YScTaNbO8 in P2 | DFT (PBEsol) (remark: doubtful) | direction-averaged hole mass m_h (harmonic mean): 1.926 m₀
ZnCdMgO₃ in P3m1, No. 156 | DFT (PBEsol) (remark: doubtful) | direction-averaged hole mass m_h (harmonic mean): 0.408 m₀
MgCdCl₄ in C2/m, No. 12, 2D sheet, layer count 5 | PBE+D3(BJ) (remark: doubtful) | direction-averaged hole mass m_h (harmonic mean): 1.796 m₀
SrCsBr₂Cl in Pm, No. 6 | LAK (remark: doubtful) | direction-averaged hole mass m_h (harmonic mean): 1.723 m₀
AlInO₃ in Cm, No. 8 | DFT (PBEsol) (remark: doubtful) | direction-averaged hole mass m_h (harmonic mean): 2.857 m₀
Zn₂Mg₂TeSe₃ in R3m, No. 160 | DFT (PBEsol) | direction-averaged hole mass m_h (harmonic mean): 0.381 m₀ | VRH shear modulus G: 18.75 GPa | Young's modulus (Voigt–Reuss–Hill average): 50.01 GPa | stiffness matrix element C11: 79.09 GPa | stiffness matrix element C12: 35.38 GPa | stiffness matrix element C13: 32.73 GPa
bismuthinite (Bi2S3) in Pnma, sheet, 1 layer | DFT-LDA | direction-averaged hole mass m_h (harmonic mean): 0.610 m₀
Cs₂SiCl₂F₄ in I4/mmm, No. 139 | DFT-LDA | direction-averaged hole mass m_h (harmonic mean): 1.647 m₀